Computed values

We ran r2SCAN on the (010) surface of Fe2Pt5 in C2/c and found that its γ$_{surf}$ is 1.68 J/m². When the WZ indium phosphide (10-10) surface is calculated with r2SCAN, the γ$_{surf}$ is 0.63 J/m². Measurements on InP (F-43m) find a surface energy of 0.86 J/m² (single crystal, (110) face, indentation bend fracture). When the (101) surface of Mg2Pd2Ga in C2/c is calculated with r2SCAN, the γ$_{surf}$ is 1.07 J/m². When the (0001) surface plane of manganese cobalt germanide (MnCo$_3$Ge$_2$) in P-3m1 is calculated with r2SCAN, the γ$_{surf}$ is 1.44 J/m². We ran r2SCAN+rVV10 on the (101) surface of AgZnGaTe3 in C2221 and found that its γ$_{surf}$ is 0.41 J/m². We ran r2SCAN on the (3 2 1) surface plane of Ca$_4$Al$_6$O$_{13}$ (tetracalcium trialuminate) in I-43m (remark: may be polar) and found that its γ$_{surf}$ is 1.50 J/m². When the Sc$_4$GeTe$_3$ (0 1 0) surface in Cmmm is calculated with r2SCAN+rVV10, the γ$_{surf}$ is 0.69 J/m². When the (1 1 2) surface plane of neodymium bismuth aluminum oxide (NdBiAl$_2$O$_6$) in Imm2 is calculated with r2SCAN+rVV10, the γ$_{surf}$ is 1.59 J/m². When the (1 0 1) surface plane of scandium hafnium antimonide (ScHf$_2$Sb) in I-4 is calculated with r2SCAN, the γ$_{surf}$ is 1.55 J/m². When the orthorhombic zinc tin nitride (2 1 0) surface in Pna2$_1$ is calculated with r2SCAN (remark: may be polar), the γ$_{surf}$ is 1.69 J/m². We ran r2SCAN on the (1 0 1) surface plane of Sr-Ca-Pb compound SrCaPb in Pnma and found that its γ$_{surf}$ is 0.66 J/m². We ran r2SCAN on the (10-10) surface of RaSc(BO3)F2 in P-62c (remark: perhaps lowered by a distortion) and found that its γ$_{surf}$ is 0.87 J/m². When the (0001) surface plane of strontium nickel oxide (SrNi$_4$O$_8$) in R-3m is calculated with r2SCAN+U, the γ$_{surf}$ is 0.82 J/m². When the (111) surface of ScIr3B in Pm-3m is calculated with r2SCAN, the γ$_{surf}$ is 2.15 J/m². When the (151) surface of Hf2CuGe4 in Cmcm is calculated with LDA, the γ$_{surf}$ is 1.72 J/m². When a (110)-oriented surface of Ni4ErP2 in P4_2/mnm, #136 (spin polarisation off) is calculated with r2SCAN, the γ$_{surf}$ is 1.93 J/m². When the (1 1 4) surface plane of Li$_2$CaSiO$_4$ (lithium calcium silicate) in I-42m is calculated with r2SCAN, the γ$_{surf}$ is 1.30 J/m². When the (0 0 1) surface plane of lanthanum bismuth telluride (La$_4$BiTe$_7$) in P-42m is calculated with r2SCAN+rVV10, the γ$_{surf}$ is 0.52 J/m². When the (01-11) surface plane of calcium lanthanum silver fluoride (CaLaAgF$_6$) in P3 is calculated with r2SCAN, the γ$_{surf}$ is 0.60 J/m². When the (001) surface of θ-Fe4Al13 in C2/m is calculated with r2SCAN, the γ$_{surf}$ is 1.60 J/m². When the KPbPS$_4$ (1 0 0) surface in Pnma is calculated with r2SCAN+rVV10, the γ$_{surf}$ is 0.24 J/m². We ran r2SCAN on the (0001) surface of Ti4Al2ON in P-3m1 and found that its γ$_{surf}$ is 1.86 J/m². When the (10-10) surface of Ti5Ga3O in P63/mcm is calculated with r2SCAN, the γ$_{surf}$ is 2.03 J/m². We ran r2SCAN on the (3 1 1) surface plane of Cu$_3$VSe$_4$ (copper vanadium selenide) in P-43m (remark: may be polar) and found that its γ$_{surf}$ is 0.61 J/m².